Calculated properties

Within transition-state theory on RPBE with r2SCAN+rVV10's prefactor, a single Y atom adsorbed on Au(111) (remark: the same calculation in r2SCAN+rVV10 missed its lab check on barriers; only a scale, as the barrier is under 3 kT) is found to have an adatom hop rate per path along the easy diffusion direction at 25 °C of 2.9e+11 s⁻¹, an adatom hop rate per path along the easy diffusion direction at 100 °C of 4.6e+11 s⁻¹, an adatom hop rate per path along the easy diffusion direction at 250 °C of 7.6e+11 s⁻¹ and an adatom hop rate per path along the easy diffusion direction at 400 °C of 1e+12 s⁻¹.
Within transition-state theory on PBEsol, a single F atom adsorbed on W(100) (remark: the same calculation in r2SCAN+rVV10 missed its lab check on barriers; the prefactor is assumed, and may be tenfold off; only a scale, as the barrier is under 3 kT) is found to have an adatom hop rate per path along the easy diffusion direction at 250 °C of 5.8e+11 s⁻¹ and an adatom hop rate per path along the easy diffusion direction at 400 °C of 1.4e+12 s⁻¹.
Within transition-state theory on r2SCAN+rVV10, a single cobalt adatom on Ru(0001) whose surface layer is a quarter Mo (remark: not checked against measurements; the added element's arrangement is assumed) is found to have an adatom hop rate per path along the easy diffusion direction at 25 °C of 2.9e+06 s⁻¹, an adatom hop rate per path along the easy diffusion direction at 100 °C of 4.7e+07 s⁻¹, an adatom hop rate per path along the easy diffusion direction at 250 °C of 1.1e+09 s⁻¹ and an adatom hop rate per path along the easy diffusion direction at 400 °C of 6.4e+09 s⁻¹.
Within transition-state theory on RPBE with r2SCAN+rVV10's prefactor, a single tungsten adatom on Cu(111) whose surface layer is a quarter Pt (remark: not checked against measurements; the adatom is metastable, as it's lower once it enters or rearranges the surface; the added element's arrangement is assumed) is found to have an adatom hop rate per path along the easy diffusion direction at 25 °C of 2.3e+07 s⁻¹, an adatom hop rate per path along the easy diffusion direction at 100 °C of 2.1e+08 s⁻¹, an adatom hop rate per path along the easy diffusion direction at 250 °C of 2.7e+09 s⁻¹ and an adatom hop rate per path along the easy diffusion direction at 400 °C of 1.1e+10 s⁻¹.
a single Cu adatom on Ag(111) under 1.5% of biaxial tension was studied in transition-state theory on PBEsol with r2SCAN+rVV10's prefactor (remark: not checked against measurements), where its adatom hop rate per path along the easy diffusion direction at 25 °C equals 6e+10 s⁻¹.
a single Mg atom adsorbed on Rh(100) was studied in transition-state theory on PBEsol with r2SCAN+rVV10's prefactor (remark: the same calculation in r2SCAN+rVV10 missed its lab check on barriers), where its adatom hop rate per path along the easy diffusion direction at 25 °C equals 6700 s⁻¹, its adatom hop rate per path along the easy diffusion direction at 100 °C equals 400000 s⁻¹, its adatom hop rate per path along the easy diffusion direction at 250 °C equals 4.3e+07 s⁻¹ and its adatom hop rate per path along the easy diffusion direction at 400 °C equals 5.7e+08 s⁻¹.
Within transition-state theory on RPBE with r2SCAN+rVV10's prefactor, a single Hf atom adsorbed on Al(100) (remark: the same calculation in r2SCAN+rVV10 missed its lab check on barriers) is found to have an adatom hop rate per path along the easy diffusion direction at 25 °C of 2.1 s⁻¹, an adatom hop rate per path along the easy diffusion direction at 100 °C of 560 s⁻¹, an adatom hop rate per path along the easy diffusion direction at 250 °C of 330000 s⁻¹ and an adatom hop rate per path along the easy diffusion direction at 400 °C of 1.1e+07 s⁻¹.
Within transition-state theory on PBEsol with r2SCAN+rVV10's prefactor, a single Ag atom adsorbed on Os(0001) (remark: the same calculation in r2SCAN+rVV10 missed its lab check on barriers; only a scale, as the barrier is under 3 kT) is found to have an adatom hop rate per path along the easy diffusion direction at 100 °C of 6.6e+10 s⁻¹, an adatom hop rate per path along the easy diffusion direction at 250 °C of 1.5e+11 s⁻¹ and an adatom hop rate per path along the easy diffusion direction at 400 °C of 2.4e+11 s⁻¹.
a lone Na adatom on TiN(111) with a complete NH adlayer where the next N atoms would sit was studied in transition-state theory on rev-vdW-DF2 with r2SCAN+rVV10's prefactor (remark: the same calculation in r2SCAN+rVV10 missed its lab check on barriers; an idealized termination), where its adatom hop rate per path along the easy diffusion direction at 25 °C equals 1.5e+08 s⁻¹, its adatom hop rate per path along the easy diffusion direction at 100 °C equals 1.2e+09 s⁻¹, its adatom hop rate per path along the easy diffusion direction at 250 °C equals 1.4e+10 s⁻¹ and its adatom hop rate per path along the easy diffusion direction at 400 °C equals 5.3e+10 s⁻¹.
an adsorbed Ti monomer on Ta(110) stretched biaxially by 3% was studied in transition-state theory on RPBE with r2SCAN+rVV10's prefactor (remark: not checked against measurements; functionals disagree on its spin), where its adatom hop rate per path along the easy diffusion direction at 25 °C equals 7.7e+06 s⁻¹, its adatom hop rate per path along the easy diffusion direction at 100 °C equals 9.8e+07 s⁻¹, its adatom hop rate per path along the easy diffusion direction at 250 °C equals 1.8e+09 s⁻¹ and its adatom hop rate per path along the easy diffusion direction at 400 °C equals 8.8e+09 s⁻¹.
H/c-TaN(100) (single adatom, clean distorted surface) was studied in transition-state theory on RPBE with rev-vdW-DF2's prefactor (remark: the same calculation in r2SCAN+rVV10 missed its lab check on barriers; a soft, vacancy-free slab, unlike the real crystal), where its adatom hop rate per path along the easy diffusion direction at 25 °C equals 13 s⁻¹, its adatom hop rate per path along the easy diffusion direction at 100 °C equals 3300 s⁻¹, its adatom hop rate per path along the easy diffusion direction at 250 °C equals 1.9e+06 s⁻¹ and its adatom hop rate per path along the easy diffusion direction at 400 °C equals 6.4e+07 s⁻¹.
a single Re adatom on graphene was studied in transition-state theory on PBEsol (remark: the same calculation in r2SCAN+rVV10 missed its lab check on barriers; assumes that the spin changes freely along the path; functionals disagree on its spin; the prefactor is assumed, and may be tenfold off), where its adatom hop rate per path along the easy diffusion direction at 25 °C equals 10000 s⁻¹, its adatom hop rate per path along the easy diffusion direction at 100 °C equals 740000 s⁻¹, its adatom hop rate per path along the easy diffusion direction at 250 °C equals 1.1e+08 s⁻¹ and its adatom hop rate per path along the easy diffusion direction at 400 °C equals 1.8e+09 s⁻¹.
a single Rh atom adsorbed on Mg(0001) was studied in transition-state theory on r2SCAN+rVV10 (remark: this method missed its lab check on barriers), where its adatom hop rate per path along the easy diffusion direction at 25 °C equals 1.2e+09 s⁻¹, its adatom hop rate per path along the easy diffusion direction at 100 °C equals 5.6e+09 s⁻¹, its adatom hop rate per path along the easy diffusion direction at 250 °C equals 3.2e+10 s⁻¹ and its adatom hop rate per path along the easy diffusion direction at 400 °C equals 8.6e+10 s⁻¹.
a single Ir atom adsorbed on Mo(100) was studied in transition-state theory on RPBE with PBEsol's prefactor (remark: the same calculation in r2SCAN+rVV10 missed its lab check on barriers; the search for paths was incomplete; a lower site may have been missed; a saddle lies slightly off the traced path; the program warned about an electronic state), where its adatom hop rate per path along the easy diffusion direction at 25 °C equals 5.4e-06 s⁻¹, its adatom hop rate per path along the easy diffusion direction at 100 °C equals 0.018 s⁻¹, its adatom hop rate per path along the easy diffusion direction at 250 °C equals 190 s⁻¹ and its adatom hop rate per path along the easy diffusion direction at 400 °C equals 33000 s⁻¹.
a single Al atom adsorbed on Pt(111) at a biaxial strain of −1.5% was studied in transition-state theory on r2SCAN+rVV10 (remark: not checked against measurements; the program warned about an electronic state), where its adatom hop rate per path along the easy diffusion direction at 25 °C equals 3e+08 s⁻¹, its adatom hop rate per path along the easy diffusion direction at 100 °C equals 2.1e+09 s⁻¹, its adatom hop rate per path along the easy diffusion direction at 250 °C equals 1.9e+10 s⁻¹ and its adatom hop rate per path along the easy diffusion direction at 400 °C equals 6.5e+10 s⁻¹.
Within transition-state theory on PBEsol with r2SCAN+rVV10's prefactor, a single Mo atom adsorbed on Nb(100) (remark: the same calculation in r2SCAN+rVV10 missed its lab check on barriers) is found to have an adatom hop rate per path along the easy diffusion direction at 25 °C of 7.3e-09 s⁻¹ and an adatom hop rate per path along the easy diffusion direction at 100 °C of 0.00011 s⁻¹.